Computed values

Compound & System & Theory & Remark & Result \\
\hline
free-standing (110) slab of nonpolar orthorhombic (Pbcn) ZrO$_2$ with 3 cation layers & indexing cell: 5.0 × 5.6 × 5.2 Å, adsorbates: none & one-shot HSE06 on r2SCAN+rVV10 orbitals and geometries & not checked against measurements; the Pbcn crystal isn't quite a minimum; it may have no barrier to the lower form; only metastable & surface energy (mean of both faces) 1.40 J/m²; energy relative to the bulk monoclinic (P21/c) phase 678.7 meV per cation \\
substrate-free Hf$_{0.5}$Zr$_{0.5}$O$_2$ film 16 cation layers thick, cut parallel to the ($\bar{1}$01) plane of the monoclinic P21/c crystal & Hf/Zr/Hf/Zr plane sequence, bare faces & PBEsol on r2SCAN+rVV10 geometries & not checked against measurements & surface energy (mean of both faces) 1.42 J/m²; energy relative to the bulk monoclinic (P21/c) phase 193.4 meV per cation; magnitude of the difference between its faces' vacuum levels 0.00 eV \\
4-cation-layer unsupported (101) slab of anatase TiO$_2$ (space group I41/amd) & cell: 2×1, cell area: 39 Å², NH$_3$ uptake: 1 per face per cell & r2SCAN+rVV10 & not checked against measurements & surface energy (mean of both faces, relative to the crystal and free NH3 at 0 K) 0.35 J/m² \\
free-standing (001) slab of nonpolar orthorhombic (Pbcn) HfO$_2$ with 8 cation layers & indexing cell: 4.9 × 5.7 × 5.2 Å, adsorbates: none & r2SCAN+rVV10 & not checked against measurements & surface energy (mean of both faces) 2.02 J/m²; energy relative to the bulk monoclinic (P21/c) phase 561.5 meV per cation; energy of the crystal that it was cut from relative to the bulk monoclinic (P21/c) phase 120.4 meV per cation; magnitude of the difference between its faces' vacuum levels 0.00 eV \\